First-principles data

According to r2SCAN+rVV10, a neutral O vacancy in C22H24N4NiO8 in P-1 (site 2i at 0.16 0.53 0.09, O-rich) has a defect formation energy of 3.4 eV. According to DFT-r2SCAN, a neutral Bi vacancy defect in monoclinic BiO2 in C2/c (Bi-rich chemical potential, lattice site 4c, frac. coords. [0.25, 0.25, 0]) has a defect formation energy of 7.8 eV.